First-principles data

In the lab, undoped AgInS2 (chalcopyrite, I-42d) shows a band gap of 1.87 eV (300 K). Within DD-RSH-CAM, Cr_Ag in chalcopyrite silver indium sulfide (site fraction 1/8) (remark: doubtful: the moment doesn't fit the electron count, so bands are partly filled on this k-mesh) is found to have a theoretical widest gap in the density of states around EF of 0.815 eV, a theoretical gap between the highest occupied and lowest unoccupied levels of 0.000 eV, a M_tot per cell of 4.75 μ_B and a largest on-site spin moment of 4.044 μ_B.

AgCu2PS4 [Pmn21, orthorhombic] was studied in DFT-HSE06, where its theoretical widest gap in the density of states around EF equals 2.479 eV and its theoretical gap between the highest occupied and lowest unoccupied levels equals 2.479 eV.

Within DFT-HSE06, neutral v_H in FH3K4 [Pm-3m, cubic] (simulation box of 32 atoms) is found to have a theoretical widest gap in the density of states around EF of 2.825 eV, a theoretical gap between the highest occupied and lowest unoccupied levels of 1.279 eV, a M_tot per cell of 1 μ_B and a largest on-site spin moment of 0.015 μ_B.

CuO7Rb4Si2 [P-1, triclinic] was studied in DSH, where its theoretical widest gap in the density of states around EF equals 6.686 eV, its theoretical gap between the highest occupied and lowest unoccupied levels equals 6.686 eV and its largest on-site spin moment equals 0.864 μ_B.